Calculated properties

[RPBE on r2SCAN+rVV10 geometries] shorted KNbO3-based FeCAP (P4mm phase, (001) orientation) with Au(001) electrodes, 17 cation planes thick, ending in KO, fcc Au strained to fit the film, abrupt single-domain model (remark: the same calculation in r2SCAN+rVV10 missed its lab check; a band edge is near the Fermi level in r2SCAN+rVV10, so carriers may spill into the film; includes any change in the interface's bonding): ΔφBn on switching P from pointing toward the electrode to pointing away from it = 0.35 eV
[PBEsol with a finer k-mesh on r2SCAN+rVV10 geometries] a shorted capacitor of polar (Pca21) Hf0.5Zr0.5O2 (001) between Ti-ended TiN(111) electrodes, 8 cation planes thick, ordered alloy, rock-salt TiN strained to fit the film, abrupt single-domain model, polarization counted from cubic fluorite, with 1/2 O removed for each outermost cation at its top interface, at the bottom electrode (remark: the same calculation in r2SCAN+rVV10 missed its lab check; includes any change in the interface's bonding): ΔφBn on switching P from pointing toward the electrode to pointing away from it = 0.27 eV
[RPBE on r2SCAN+rVV10 geometries] a shorted capacitor of polar (Pca21) Hf0.5Zr0.5O2 (111) between Ru(0001) electrodes, 6 cation planes thick, ordered alloy, hcp Ru strained to fit the film, abrupt single-domain model, polarization counted from cubic fluorite, with 1 O removed for each outermost cation at its top interface, at the top electrode (remark: the same calculation in r2SCAN+rVV10 missed its lab check; includes any change in the interface's bonding): ΔφBn on switching P from pointing toward the electrode to pointing away from it = 0.11 eV
[PBEsol on r2SCAN+rVV10 geometries] a shorted capacitor of tetragonal (P4mm) BaTiO3 (001) between Pt(001) electrodes, 17 cation planes thick, ending in TiO2, fcc Pt strained to fit the film, abrupt single-domain model (remark: the same calculation in r2SCAN+rVV10 missed its lab check; carriers spilled into the film in r2SCAN+rVV10, so barriers and fields reflect a pinned band edge, not the interface; includes any change in the interface's bonding): ΔφBn on switching P from pointing toward the electrode to pointing away from it = 0.52 eV
[PBEsol on r2SCAN+rVV10 geometries] a shorted capacitor of tetragonal (P4mm) PbTiO3 (001) between VO2-ended SrVO3(001) electrodes, 17 cation planes thick, ending in PbO, cubic perovskite SrVO3 strained to fit the film, abrupt single-domain model (remark: the same calculation in r2SCAN+rVV10 missed its lab check; carriers spilled into the film in r2SCAN+rVV10, so barriers and fields reflect a pinned band edge, not the interface; includes any change in the interface's bonding): ΔφBn on switching P from pointing toward the electrode to pointing away from it = 0.97 eV
[PBEsol with a finer k-mesh on r2SCAN+rVV10 geometries] short-circuited Rh(111)/Hf0.5Zr0.5O2(111)/Rh(111) capacitor with the film in the ferroelectric Pca2_1 phase, thickness = 6 cation planes, ordered alloy configuration, misfit strain applied to the fcc Rh electrodes, abrupt interfaces and a single domain assumed, polarization w.r.t. nonpolar cubic fluorite (remark: the same calculation in r2SCAN+rVV10 missed its lab check; includes any change in the interface's bonding): ΔφBn on switching P from pointing toward the electrode to pointing away from it = -0.09 eV
[PBEsol with a finer k-mesh on r2SCAN+rVV10 geometries] shorted parallel-plate capacitor made of (0001)-oriented WZ Ga0.67Sc0.33N and (111)-oriented, nitrogen-terminated NbN electrodes, idealized single-domain stack with sharp interfaces, film of 8 cation planes with minority cations ordered in zigzag chains, its in-plane lattice imposed on NbN (NaCl prototype) (remark: the same calculation in r2SCAN+rVV10 missed its lab check; the electrode is strained by up to 6.2%; an electrode reconstructed; includes any change in the interface's bonding): ΔφBn on switching P from pointing toward the electrode to pointing away from it = 0.52 eV
[r2SCAN+rVV10] shorted PbTiO3-based FeCAP (P4mm phase, (001) orientation) with Pt(001) electrodes, 17 cation planes thick, ending in PbO, fcc Pt strained to fit the film, abrupt single-domain model, with Sr in place of all the outermost cations at its top interface, at the top electrode (remark: this method missed its lab check; carriers spilled into the film in r2SCAN+rVV10, so barriers and fields reflect a pinned band edge, not the interface; includes any change in the interface's bonding): ΔφBn on switching P from pointing toward the electrode to pointing away from it = 1.94 eV, change in electron barrier height on polarisation reversal (away from the electrode minus towards it, rescaled to a thick film) = 2.45 eV, effective screening length λ_eff = 0.118 Å
[TASK on r2SCAN+rVV10 geometries] a shorted capacitor of wurtzite Al0.75Y0.25N (0001) between Nb-ended NbN(111) electrodes, 8 cation planes thick, ordered alloy with zigzag chains of the rarer cation, rock-salt NbN strained to fit the film, abrupt single-domain model (remark: the same calculation in r2SCAN+rVV10 missed its lab check; the electrode is strained by up to 7.4%; an electrode reconstructed; includes any change in the interface's bonding): ΔφBn on switching P from pointing toward the electrode to pointing away from it = -0.31 eV
[RPBE on r2SCAN+rVV10 geometries] a shorted capacitor of polar (Pca21) Hf0.5Zr0.5O2 (001) between W(110) electrodes, 8 cation planes thick, ordered alloy, bcc W strained to fit the film, abrupt single-domain model, polarization counted from cubic fluorite, with 1/6 O added for each outermost cation at its top interface, at the bottom electrode (remark: the same calculation in r2SCAN+rVV10 missed its lab check; includes any change in the interface's bonding): ΔφBn on switching P from pointing toward the electrode to pointing away from it = -0.26 eV
[TASK on r2SCAN+rVV10 geometries] a shorted capacitor of wurtzite AlN (0001) between SrO-ended SrIrO3(001) electrodes, 8 cation planes thick, cubic perovskite SrIrO3 strained to fit the film, abrupt single-domain model (remark: the same calculation in r2SCAN+rVV10 missed its lab check; an electrode reconstructed; carriers spilled into the film in r2SCAN+rVV10, so barriers and fields reflect a pinned band edge, not the interface; includes any change in the interface's bonding): ΔφBn on switching P from pointing toward the electrode to pointing away from it = 3.35 eV
[RPBE on r2SCAN+rVV10 geometries] a shorted capacitor of wurtzite Al0.75Sc0.25N (0001) between Ti-ended TiB2(0001) electrodes, 8 cation planes thick, ordered alloy with zigzag chains of the rarer cation, AlB2-type TiB2 strained to fit the film, abrupt single-domain model (remark: the same calculation in r2SCAN+rVV10 missed its lab check; the electrode is strained by up to 6.8%; includes any change in the interface's bonding): ΔφBn on switching P from pointing toward the electrode to pointing away from it = -0.41 eV